DFT results

Formula	Symmetry	Theory	Remark	Highest-frequency Γ mode without LO–TO splitting [cm⁻¹]
ordered Cd<sub>0.4</sub>Zn<sub>0.6</sub>Se	R3m	DFT-PBEsol	without LO-TO splitting	233